At the DD-RSH-CAM level, ordered PtI<sub>0.5</sub>Br<sub>1.5</sub> (#1) ((001)-plane biaxial strain: -1%) shows a calculated bandgap of 2.88 eV.

According to rVV10, TiZrSe<sub>3</sub>S<sub>3</sub> (#6) has a m<sub>h</sub>* (harmonic average over directions) of 0.503 m_e, a G<sub>Hill</sub> of 23.21 GPa, a Hill-averaged Young's modulus of 58.58 GPa, a frequency of the highest optical mode at Γ in the computed cell of 405.4 cm^-1, a mixing enthalpy with respect to Pm ZrTiS<sub>6</sub> and Pm ZrTiSe<sub>6</sub> of 6.023 meV atom⁻¹ and a VRH Poisson's ratio of 0.262.

At the r2SCAN level, the Ru-Co-Ni compound Ru<sub>2</sub>Co<sub>2</sub>Ni (#10) ((001)-plane biaxial strain: -1%) shows a magnetization M of 0.94 μB per atom.

According to PBEsol+DMFT, Mo2SSe3 (C2/m) has a max. long-lived d moment (PM state) of 0.125 μ_B, a largest instantaneous d-electron local moment of 1.796 μ_B and a quasiparticle mass renormalization of 1.113.

At the PBEsol level, Cu2In3 (P-3m1) shows a mean atomic volume of 18.9 Å³/atom.

At the PBEsol level, the barium gold gallium germanide BaAuGaGe<sub>2</sub> (#119) shows a ρλ along the c-axis of 29.85 10⁻¹⁶ Ω m².

According to PBEsol, the Ca-Pt-Ag compound Ca<sub>2</sub>Pt<sub>3</sub>Ag (#166) has an electronic density of states near the Fermi level (within about 0.2 eV) of 0.570 states/eV per atom, a G<sub>Hill</sub> of 55.87 GPa, a Hill-averaged Young's modulus of 146.3 GPa, an elastic stiffness c11 of 225.8 GPa, an elastic stiffness c12 of 91.33 GPa and an elastic stiffness c13 of 78.58 GPa.

According to r2SCAN, Cs4AuCuAs2 (C2/m) has an a of 7.794 Å, a lattice parameter b of 11.20 Å, a length of lattice vector c of 6.572 Å, a ρ of 5.454 g/cm3, an average nearest-neighbor distance of 3.008 Å and a lattice parameter β (conventional cell) of 90.85 °.

According to r2SCAN, the silver silicide Ag<sub>4</sub>Si (#65) (using the Pd<sub>4</sub>Si cell parameters) has a calculated bandgap of 0.00 eV.

According to PBEsol, the cesium palladium hydride CsPdH<sub>3</sub> (#194) has an incompressibility of 25 GPa.

According to HSE06, TaNi2Al (P4/mmm) has a minimum optical phonon frequency ω<sub>min</sub> at the Γ point (imaginary modes negative) of 139.7 cm^-1.

According to r2SCAN, ordered Cd<sub>0.75</sub>Hg<sub>0.25</sub>S (#160) has an a of 4.167 Å, a length of lattice vector c of 40.77 Å, a ρ of 5.412 g/cm3 and an average nearest-neighbor distance of 2.548 Å.

According to r2SCAN, the Ru-Rh-Pt compound Ru<sub>3</sub>Rh<sub>2</sub>Pt (#156) has a phonon resistivity ρ<sub>ph</sub> perpendicular to c at room temperature of 10.83 micro-ohm cm, a phonon-limited resistivity along the c axis at room temperature of 22.72 micro-ohm cm, an EPC constant λ of 0.592 and an electronic mean free path at room temperature of 4.428 nm.

At the LDA (VWN) level, TiHfZnMgN<sub>4</sub> (#10) (remark: doubtful: it includes the strain energy of another functional's geometry) shows a mixing enthalpy with respect to P2/m Mg<sub>2</sub>HfTiN<sub>4</sub> and P2/m Zn<sub>2</sub>HfTiN<sub>4</sub> of -9.102 meV atom⁻¹.

At the PBEsol level, Ca2CuN2 (I4/mmm) shows a mean atomic volume of 15.0 Å³/atom.

At the r2SCAN level, D019 Mn<sub>3</sub>Ge (-2.25% axial strain along [0001] at fixed cross-section) shows a magnetization M of 2.54 μB per atom. When unstrained Mn3Ge (D0_22, I4/mmm) is measured, the saturation moment per atom is 0.23 μB (298 K, composition Mn3.4Ge).